Simulation summary

When Co2Pd (#164) (+0.75% equibiaxial strain in (0001)) is calculated with DFT (LDA), the D(E) averaged from about 0.2 eV below to about 0.2 eV above EF is 0.900 states/eV per atom, the mean Fermi velocity ⟨vF⟩ is 3.643 10⁵ m/s, the spin polarisation in the vicinity of the Fermi level is -57.08 %, the largest local magnetic moment (spin contribution) is 1.685 μB, the total energy per atom referenced to zero strain is 2.006 meV per atom and the average in-plane stress (tensile positive) is 3.570 GPa.